DFT results

Task: estimate the r2SCAN+rVV10 result for Ag<sub>2</sub>PTeSe<sub>4</sub> (space group P1).
Answer: elastic constant (C45) -3.4 GPa, elastic constant (C46) 0.2 GPa and elastic constant (C56) -1.4 GPa

Q: What does r²SCAN give for Ti<sub>2</sub>NiPt (space group Pmmn)?
A: The elastic constant (C11) is 194 GPa, the elastic constant (C12) is 169 GPa, the elastic constant (C13) is 119 GPa, the elastic constant (C22) is 290 GPa, the elastic constant (C23) is 150 GPa and the elastic constant (C33) is 293 GPa.

Task: estimate the r2SCAN+rVV10 result for C<sub>10</sub>H<sub>8</sub>O<sub>8</sub>Zn (space group C2/c).
Answer: elastic constant (C46) 11.2 GPa

Q: What does r²SCAN give for Pd8Pt2Ag (space group C2/m)?
A: The elastic constant (C44) is 78.6 GPa, the elastic constant (C55) is 38.1 GPa, the elastic constant (C66) is 78.0 GPa, the elastic constant (C15) is -17.2 GPa, the elastic constant (C25) is 0.7 GPa and the elastic constant (C35) is 18.2 GPa.

Q: What does r²SCAN give for CaScPt (space group Pnma)?
A: The elastic constant (C44) is 28.9 GPa, the elastic constant (C55) is 20.0 GPa and the elastic constant (C66) is 24.3 GPa.

Q: What does r²SCAN give for Mg14HfZr (space group Pm)?
A: The elastic constant (C46) is 0.2 GPa.

Q: What does r²SCAN give for Ba<sub>2</sub>YRhO<sub>6</sub> (space group Fm-3m)?
A: The elastic constant (C11) is 287 GPa, the elastic constant (C12) is 77.1 GPa and the elastic constant (C44) is 63.3 GPa.

Task: estimate the r²SCAN result for TaCoRhIr (space group Pmmm).
Answer: elastic constant (C44) 208 GPa, elastic constant (C55) 175 GPa and elastic constant (C66) 182 GPa